DFT results

[DFT-PBEsol] AuCuSn2 (P3m1): N(E) within ~0.4 eV of EF = 0.352 states/eV per atom